First-principles data

PbZrO3(100) on top of LaInO3(001) by r2SCAN+rVV10 → interfacial work of separation 1.02 J m-2, shortest nearest-neighbor distance across the interface 2.12 angstrom, interface dipole Δ 0.09 eV
CaCd2As2(0001) on top of Li3As(0001) by r2SCAN+rVV10 → interfacial work of separation 1.28 J m-2, shortest nearest-neighbor distance across the interface 2.52 angstrom, interface dipole Δ 1.94 eV
Al3Sc(111) on Ti5Si3(10−10) (Mn5Si3 structure) by r2SCAN+rVV10 → interfacial work of separation 2.71 J m-2, work of adhesion (limited to the metal's work of cohesion) 2.71 J m-2, Young's contact angle 36 deg, interfacial separation 1.92 angstrom
Ni(110) on top of Zn2SnO4(010) [spinel (110)] by r2SCAN+rVV10 (remark: this method failed a lab check: work of separation) → interfacial work of separation 2.67 J m-2
Pd3B(001) on top of GaP(110) by r2SCAN+rVV10 (remark: this method failed a lab check: work of separation) → interfacial work of separation 1.98 J m-2
TiAl(101) on top of NbRu(101) by r2SCAN+rVV10 → interfacial work of separation 4.28 J m-2, shortest nearest-neighbor distance across the interface 2.40 angstrom, V_CPD -0.11 eV
RuSb2(110) on top of Dy2O3(110) by r2SCAN+rVV10 → interfacial work of separation 0.95 J m-2, shortest nearest-neighbor distance across the interface 2.08 angstrom, interface dipole Δ 1.39 eV
RhTe(10-10) on top of TiSi2(111) [Fddd] by r2SCAN+rVV10 → interfacial work of separation 2.11 J m-2, shortest nearest-neighbor distance across the interface 2.28 angstrom, V_CPD 0.23 eV
V3B4(001) on top of TiGe2(111) by r2SCAN+rVV10 → interfacial work of separation 3.65 J m-2, shortest nearest-neighbor distance across the interface 2.19 angstrom, V_CPD -0.44 eV
Fe3Al2Si4(001) on top of cubic ZrO2(111) by r2SCAN+rVV10 (remark: this method failed a lab check: work of separation) → interfacial work of separation 2.02 J m-2
Hf5Si3(0001) on top of AgBr(111) by r2SCAN+rVV10 (remark: this method failed a lab check: work of separation) → interfacial work of separation 2.60 J m-2
Fd-3m LaRh2(110) on R-3m NaHF2(11-20) by r2SCAN+rVV10 (remark: this method failed a lab check: work of separation) → interfacial work of separation 1.11 J m-2